Simulation summary

clean ruthenium (0001) surface, HfCl4 adsorbed on a full inhibitor layer of (dimethylamino)dimethyl(octyl)silane (bound by SiMe2(nOct)(NMe2) → SiC12H28N* + ½ H2; 1.9 per nm²), 1.57 nm² cell by r2SCAN+rVV10 (remark: not checked against measurements; it binds more strongly between the inhibitors; the inhibitors move aside, over an unknown barrier) => adsorption energy for molecular (undissociated) adsorption, negative if favorable -0.58 eV
bare W(110), reaction Hf(NMe2)4 → C8H23HfN4* + H* (by C-H scission; Hf(NMe2)4 = tetrakis(dimethylamido)hafnium) at a full inhibitor layer of diethyl disulfide (bound by Et2S2 → 2 C2H5S*; 2.7 per nm²), 1.48 nm² cell by rev-vdW-DF2//r2SCAN+rVV10 (remark: not checked against measurements; a product has no bond to the surface, and might desorb; the inhibitors move aside, over an unknown barrier) => reaction energy with the products still adsorbed, referenced to the separated reactants 0.72 eV